DFT results

Q: What does HSE give for CaIr2Sn7 (space group I4/mmm, no. 139)?
A: The average volume per atom is 23.2 Å^3/atom.

Task: estimate the rev-vdW-DF2 result for CrGaSe3 (space group P21/m, no. 11) (spin-polarized, FM).
Answer: average electron effective mass 0.52 m0

Task: estimate the GGA-PBEsol result for Ta5Ru (space group C2/m) (-1% biaxial strain in the (001) plane).
Answer: electronic density of states near the Fermi level (within about 0.2 eV) 0.685 states/eV per atom, strain-induced change in total energy 3.941 meV/atom and mean in-plane normal stress in the tension-positive convention -3.703 GPa

Task: estimate the r²SCAN result for LiTiPb2O6 (space group R3, no. 146).
Answer: ΔH_f -1.88 eV per atom